Calculated properties

Within WC, an ultrathin sheet of Sn2HfS5Se (-1.2% equibiaxial in-plane strain) (remark: doubtful) is found to have an electron affinity (EA) of 5.6 eV. Within MACE-MPA-0 (machine-learned potential), AlGaPSb (Pmm2, No. 25) (remark: without LO-TO splitting) is found to have a top zone-centre optical mode of 381 cm⁻¹. Within DFT-PBEsol, Re2W2SeTe7 (P3m1, No. 156) is found to have an electronic density of states near the Fermi level (within about 0.4 eV) of 0.484 states/eV per atom, a spin polarization around the Fermi energy of 19.50 % and a largest local spin magnetic moment μ_spin of 0.501 Bohr magnetons. Within HSE03, MgO (Fm-3m, No. 225) is found to have a theoretical Eg of 6.3 eV. When it is measured, the band gap is 7.8 eV (magnesia).